Calculated properties

compound & system & method & remark & ΔE_ads for the molecularly adsorbed state (negative = stable) [eV] \\
\hline
amorphous SiO2 (4.1 OH per nm²) with Mo(NMe2)4 chemisorbed at a surface O-H site as O-Mo(NMe2)3* after loss of one dimethylamine molecule & H2 adsorbed, 1.45 nm² supercell & rev-vdW-DF2//r²SCAN+rVV10 & not checked against measurements; one patch of a glass that a learned potential made; the adsorbed molecule has a nearly broken bond; the slab has a lower form & -0.11 \\
bare tungsten(110) & Mo(CO)6 adsorbed on a full inhibitor layer of 1,2,4-triazole (bound by triazole → C2H3N3*; 2.7 per nm²), less one molecule per cell,, 1.48 nm² supercell & optB88-vdW//r²SCAN+rVV10 & not checked against measurements & -4.31 \\
bare Ru(0001) & TiCl4 adsorbed on a full inhibitor layer of butanethiol (bound by BuSH → C4H9S* + ½ H2; 5.7 per nm²), less one molecule per cell,, 1.57 nm² cell & optB88-vdW//r²SCAN+rVV10 & not checked against measurements; it binds more strongly between the inhibitors; the adsorbed precursor is ionized, so this holds only at about one per cell & -1.07 \\
clean (100) surface of TiN & MoO2Cl2 adsorbed on a full inhibitor layer of hexamethyldisilazane (bound by SiMe3(NHSiMe3) → Si2C6H18N* + ½ H2; 1.7 per nm²), less one molecule per cell,, 1.78 nm² supercell & rev-vdW-DF2//r²SCAN+rVV10 & not checked against measurements; its electronic state is in doubt & -4.32 \\
bare Cu(111) & H2O adsorbed on a full inhibitor layer of hexafluoroacetylacetone (enol) (bound by Hhfac → C5HO2F6* + ½ H2; 2.7 per nm²), 1.48 nm² cell & optB88-vdW//r²SCAN+rVV10 & r2SCAN+rVV10 missed its lab check on layers' densities and losses; includes a rearrangement of the surface & -0.53 \\
OH-terminated amorphous Al2O3 (7.2 OH nm⁻²) & isopropoxodimethylaluminium adsorbed on a full inhibitor layer of aniline (bound by aniline + OH* → C6H6N* + H2O; 4.5 per nm²), less one molecule per cell,, 1.11 nm² supercell & ωB97M-V//r²SCAN+rVV10 & not checked against measurements; one patch of a glass that a learned potential made; the slab has a lower form & -1.18 \\
a-Si3N4 surface bearing 4.3 NH2 groups and 4.3 NH groups per nm² & MoOF4 adsorbed on a full inhibitor layer of acetic acid (bound by AcOH + NH2* → C2H3O2* + NH3; 4.3 per nm²), less one molecule per cell,, 1.16 nm² supercell & HSE06-D3(BJ)//r²SCAN+rVV10 & not checked against measurements; one patch of a glass that a learned potential made; the slab has a lower form & -1.19 \\
monoclinic HfO2(001) (aminated, bridging NH2: 3.8 nm⁻², bridging OH: 3.8 nm⁻²) & (dimethylamino)trimethylsilane adsorbed, 1.06 nm² supercell & optB88-vdW//r²SCAN+rVV10 & not checked against measurements; the slab has a lower form & -0.81 \\
bare molybdenum(110) & pinacolborane adsorbed, 1.12 nm² supercell & rev-vdW-DF2//r²SCAN+rVV10 & this method missed its lab check on desorption & -1.80 \\